Within PBE+D3(BJ), a sheet of copper iodide (2L, θ = 180°, I-over-hollow registry) is found to have a cell parameter a of 4.082 Å, an average nearest-neighbour interatomic distance of 2.594 Å, a thickness between the outermost atoms of 10.94 Å and a centre-to-centre interlayer spacing of 7.082 Å. Within PBE+D3(BJ), a sheet of Sb₂Se₂Te (double layer, interlayer rotation 180°, Se at the Sb top site) is found to have a cell parameter a of 4.086 Å, an average nearest-neighbour interatomic distance of 2.906 Å, a thickness between the outermost atoms of 16.71 Å and a centre-to-centre interlayer spacing of 9.737 Å. SnVSe₄ (space group P2/m, monoclinic) was studied in PBE+D3(BJ), where its cell parameter a equals 5.680 Å, its unit cell dimension b equals 3.557 Å, its lattice constant c equals 6.651 Å, its volumetric mass density equals 6.003 g/cm³, its average nearest-neighbour interatomic distance equals 2.537 Å and its lattice angle β of the conventional cell equals 91.80 degrees. A sheet of HfSeTe was studied in PBE+D3(BJ), where its cell parameter a equals 3.818 Å, its average nearest-neighbour interatomic distance equals 2.738 Å and its thickness between the outermost atoms equals 3.362 Å. Within GGA-PBEsol, Pb₂CGe (space group R3m, rhombohedral) is found to have a cell parameter a of 4.042 Å, a lattice constant c of 20.86 Å, a volumetric mass density of 8.425 g/cm³, an average nearest-neighbour interatomic distance of 2.408 Å and an avg. distance from Ge to its 4 NNs of 2.682 Å. A sheet of MoSSe was studied in PBE+D3(BJ), where its cell parameter a equals 3.216 Å, its average nearest-neighbour interatomic distance equals 2.447 Å and its thickness between the outermost atoms equals 3.245 Å. Within GGA-PBEsol, CrNF (space group Cmmm, orthorhombic) is found to have a cell parameter a of 6.235 Å, a unit cell dimension b of 6.936 Å, a lattice constant c of 2.850 Å, a volumetric mass density of 4.581 g/cm³, an average nearest-neighbour interatomic distance of 1.904 Å and an avg. distance from Cr to its 6 NNs of 1.952 Å. Within GGA-PBE, TiGeSi (space group F222, orthorhombic) is found to have a cell parameter a of 4.935 Å, a unit cell dimension b of 8.471 Å, a lattice constant c of 8.699 Å, a volumetric mass density of 5.428 g/cm³, an average nearest-neighbour interatomic distance of 2.596 Å and an avg. distance from Ti to its 10 NNs of 2.742 Å.